Computed values

HSE06 on r²SCAN geometries run on a-InGaZnO4, O atom (bonded to 1 In and 2 Ga; 3.95 Å from the defect) at interstitial H (charge +1; as a hydroxyl; nearest metals Ga at 2.5 Å, In at 2.6 Å, In at 2.7 Å, In at 2.9 Å and Ga at 2.9 Å) (remark: such values missed their lab check; a learned potential made the glass; includes a lasting rearrangement of the glass) finished: oxygen-17 quadrupolar coupling C_Q = 4.67 MHz
r²SCAN+rVV10 run on OH-terminated α-quartz SiO2(0001) (9.7 geminal silanols/nm²), 1.44 nm² surface cell finished: VBM position of the slab on the absolute vacuum scale = -8.36 eV, LUMO energy of the slab with respect to the vacuum level = -1.91 eV